Simulation summary

Compound	System	Theory	pre-recoil average Bader net charge of the nitrogen atoms bonded to it [e]
initially bare TiN(100), then modified (added H: 11.2 per nm²)	recoil ejection of TiH from the surface, kick along the outward normal to the group TiH as a whole, which has 4 Ti-N and 1 Ti-H bonds to the surface and whose Ti lies 2.67 Å below the highest atom, 0.71 nm² cell at 0 K	r²SCAN	-1.73